Simulation summary

Within r2SCAN+rVV10, a Sr2Nb2O7(010)/VFeSb(110) junction is found to have a work of separation W_sep of 1.19 J m⁻², a minimum atom–atom distance between film and substrate of 1.87 Å and a dipole-induced potential shift at the interface of -0.592 eV.
Within r2SCAN+rVV10, a Pt(111)/AlTaO4(010) junction (remark: this method failed a lab check: work of separation) is found to have a work of separation W_sep of 1.11 J m⁻².
BaZr(BO3)2 in R-3 was studied in r²SCAN, where its D_calc equals 4.37 g/cm³, its energy relative to competing phases equals -23 meV atom⁻¹ and its E_coh equals 6.89 eV atom⁻¹.
a PtCoO2(0001)/trigonal SiO2(01-11) junction was studied in r2SCAN+rVV10 (remark: this method failed a lab check: work of separation), where its work of separation W_sep equals 2.32 J m⁻².
Xe(111) grown on BaB2O4(11-20) was studied in r2SCAN+rVV10 with HSE06 band edges, where its VBM of the film relative to the substrate equals -1.27 eV and its CBM of the film relative to the substrate equals -1.03 eV.
the 2D heterostructure MoSi2N4/SnS was studied in HSE06 with r2SCAN's spin-orbit shift, where its calculated bandgap of the bottom layer equals 2.13 eV and its calculated bandgap of the top layer equals 2.40 eV.
Within r²SCAN, an Au3V/ZrO2 gate stack (remark: a learned potential made the glass; this method failed a lab check: effective work function on HfO₂) is found to have an effective metal work function of 4.41 eV.
R-3m RbYS2(11-20) on Fd-3m Si(100), fit 2 was studied in r2SCAN+rVV10 with HSE06 band edges, where its VBM of the film relative to the substrate equals -2.38 eV and its CBM of the film relative to the substrate equals -0.274 eV.